First-principles data

Crystal  System  Method  Zero-point correction to the activation barrier [eV]  Zero-point correction to the reaction energy (to the separated products) [eV]
Ge(111), with one H on each top Ge atom  etch step (*Ge)GeCl3 → *GeCl + GeCl2(g) (GeCl2 leaving), 1.25 nm² cell  r2SCAN+rVV10  -0.03  -0.04